Computed values

With HSE, we obtain for a Si dangling bond (backed by three C) with P in place of the Si near the interface of SiO2 on the polar faces of 4H-SiC (model 3) (0.7 Å into the 4H-SiC from interface 1, the Si face, (0001), of 4H-SiC against SiO2) (remark: one site in one model; this method missed its lab check) a transition level above valence band of 4H-SiC (+1/0) of 0.70 eV.